Simulation summary

Calculations on Cu3Al3SiSe8 in P-4 with PET-OMAD-S (machine-learned potential) yield a heat of formation of -0.6 eV/atom.